monoclinic Li₂TeS₃ (#14), (001) facet, 11.5 Å film; LDA; ionization energy: 5.5 eV
tetragonal Zn₄O₃S (#121), (100) facet, 7.2 Å film; r2SCAN; ionization energy: 4.8 eV
tetragonal SrCu₂SiS₄ (#121), (100) facet, 15.3 Å film; PBEsol; ionization energy: 4.8 eV
tetragonal tripotassium orthovanadate (#121), (100) facet, 11.1 Å film; HISS; ionization energy: 6.1 eV
Sn2GeSi (P21/m), (001) surface, 14.0 Å film, hydrogen-capped; PBEsol+D3(BJ); ionization energy: 4.3 eV
trigonal InSbSSe₂ (#156), nanosheet, 1 layer; HSEsol (remark: doubtful); ionization energy: 5.7 eV
monoclinic ZrTi₂Sn₂S₁₀ (#12), nanosheet, 2 layers; SOGGA; ionization energy: 6.3 eV
hexagonal NaICl₂ (#194), (101̄0) facet, 15.2 Å film; r2SCAN; ionization energy: 6.3 eV
monoclinic NbVO₅ (#11), (010) facet, 3.7 Å film; vdW-DF; ionization energy: 6.9 eV
monoclinic In₂ZrSe₃ (#11), nanosheet, 1 layer; LDA; ionization energy: 4.4 eV
MgCN2 (R-3m), (11-20) surface, 6.5 Å film; PBEsol; ionization energy: 5.6 eV
monoclinic SrCaO₄ (#12), (010) facet, 4.7 Å film; HISS; ionization energy: 5.2 eV
AlBN2 (P-4m2), (100) surface, 12.6 Å film; LAK; ionization energy: 5.8 eV
tetragonal Cs₂MgBr₄ (#139), (100) facet, 8.0 Å film; r2SCAN; ionization energy: 5.6 eV
rhombohedral potassium lanthanum sulfide (#166), (112̄0) facet, 8.5 Å film; r2SCAN; ionization energy: 4.6 eV
MgZn3Te4, (11-20) film, about 11 Å thick, with S for the outermost Te; HSE06; ionization energy: 5.9 eV